{"compound": "VSi4C4Sn", "space_group": "#8", "method": "SevenNet-0 (machine-learned potential)", "E_form [eV per atom]": 0.09}
{"compound": "Sc2TaNbO8", "space_group": "Pnc2", "method": "MACE-MPA-0 (machine-learned potential)", "E_form [eV per atom]": -3.21}
{"compound": "Mo3Pt4Co", "space_group": "#35", "method": "r2SCAN+rVV10", "E_form [eV per atom]": -0.11}
{"compound": "Rb2AgCoCl6", "space_group": "P-3m1", "method": "PBEsol", "E_form [eV per atom]": -1.17}
{"compound": "SrCaPt6Ga4", "space_group": "#191", "method": "HSE06", "E_form [eV per atom]": -1.02}
{"compound": "MoGa", "space_group": "#141", "method": "PBEsol", "E_form [eV per atom]": 0.12}
{"compound": "W3CrMn8", "space_group": "P3m1", "method": "r²SCAN", "E_form [eV per atom]": 0.29}
{"compound": "Ag2ZnGeSe3Te", "space_group": "#40", "method": "PET-OMAD-S (machine-learned potential)", "E_form [eV per atom]": -0.18}
{"compound": "PbSiTeO6", "space_group": "#188", "method": "mBEEF", "E_form [eV per atom]": -1.85}
{"compound": "MoPt2", "space_group": "#191", "method": "WC", "remark": "doubtful: it includes the strain energy of another functional's geometry", "E_form [eV per atom]": -0.21}
{"compound": "NiCu5", "space_group": "#10", "method": "r²SCAN", "remark": "doubtful: it includes the strain energy of another functional's geometry", "E_form [eV per atom]": 0.01}
{"compound": "SrAuSe2", "space_group": "#12", "method": "MACE-MPA-0 (machine-learned potential)", "remark": "doubtful: the cells may differ in a second way, such as a distortion that only some of them made, so their differences needn't come from the stated change", "E_form [eV per atom]": -0.81}
{"compound": "Pt3Mn4", "space_group": "#146", "method": "HSE06", "remark": "not the ground state", "E_form [eV per atom]": -0.52}
{"compound": "TlSeO2F", "space_group": "#11", "method": "SevenNet-0 (machine-learned potential)", "E_form [eV per atom]": -1.17}
{"compound": "Sc4BP2", "space_group": "#139", "method": "PET-OMAD-S (machine-learned potential)", "E_form [eV per atom]": -0.85}
{"compound": "KGaOSe", "space_group": "#25", "method": "r2SCAN+D4", "remark": "doubtful: it includes the strain energy of another functional's geometry", "E_form [eV per atom]": -1.29}
{"compound": "Cd3Mg5S4Se4", "space_group": "#156", "method": "MACE-MPA-0 (machine-learned potential)", "E_form [eV per atom]": -1.07}
{"compound": "Li5BiO5", "space_group": "#12", "method": "r²SCAN", "E_form [eV per atom]": -1.83}
{"compound": "NiWSb2", "space_group": "#194", "method": "LDA", "E_form [eV per atom]": 0.15}
{"compound": "Y5Ga4", "space_group": "C2/m", "method": "LDA", "remark": "doubtful: it includes the strain energy of another functional's geometry", "E_form [eV per atom]": -0.61}
{"compound": "CeFe2Al3", "space_group": "P6/mmm", "method": "PBEsol", "remark": "not the ground state", "E_form [eV per atom]": -0.28}
{"compound": "CaCu2SiSe3Te", "space_group": "#40", "method": "LDA", "remark": "doubtful: it includes the strain energy of another functional's geometry", "E_form [eV per atom]": -0.59}
{"compound": "Sc4Ag2HgAl", "space_group": "#166", "method": "HSE06", "E_form [eV per atom]": -0.42}
{"compound": "HfMnPt2", "space_group": "#123", "method": "WC", "E_form [eV per atom]": -0.77}
{"compound": "tantalum ditelluride (TaTe2)", "space_group": "#166", "method": "SevenNet-l3i5 (machine-learned potential)", "remark": "doubtful: it includes the strain energy of another functional's geometry", "E_form [eV per atom]": -0.35}
{"compound": "Nb3Al2", "space_group": "#127", "method": "r²SCAN", "E_form [eV per atom]": -0.34}
{"compound": "Mg3Pt2Cd2", "space_group": "#166", "method": "PET-OMat-S (machine-learned potential)", "E_form [eV per atom]": -0.48}
{"compound": "Cd4HgSe2Te3", "space_group": "#160", "method": "PET-OMAD-S (machine-learned potential)", "E_form [eV per atom]": -0.38}
{"compound": "MgLaLuO4", "space_group": "Aem2", "method": "AM05", "remark": "doubtful: it includes the strain energy of another functional's geometry", "E_form [eV per atom]": -3.18}
{"compound": "FeIr3", "space_group": "#139", "method": "TM", "E_form [eV per atom]": -0.05}
{"compound": "CoV3Ge2", "space_group": "#156", "method": "PBEsol", "E_form [eV per atom]": -0.25}
{"compound": "CrVZrN3", "space_group": "#156", "method": "PBEsol", "E_form [eV per atom]": -1.17}